DFT results

1. AlInPt<sub>2</sub>Mg<sub>4</sub> (No. 187): SG4 (remark: doubtful: it includes the strain energy of another functional's geometry) enthalpy of formation -0.57 eV/atom
2. AuCs<sub>5</sub>As<sub>2</sub> (No. 166): r²SCAN enthalpy of formation -0.54 eV/atom
3. KRbLiHgF6 (F-43m): SevenNet-0 (machine-learned potential) enthalpy of formation -2.18 eV/atom
4. Ba3SrRh2H10 (Pmm2): GGA-PBEsol enthalpy of formation -0.58 eV/atom